Calculated properties

r2SCAN+rVV10 predicts that Ta_Hf paired with N_O at the 180° ferroelectric domain wall on (100) in Pca2₁-HfO₂ (with the tetragonal pattern reversed and the polar layers in register, charge 0, defect at (0, 0, 0) and (0.25, -0.25, 0.25) of the non-polar parent's cell, 3-fold O site, one defect per 51 Å² of wall) has a distance from N to its nearest bonded neighbor in the preferred domain of 1.91 angstrom and a QB(N), lower-energy domain of -1.61 e.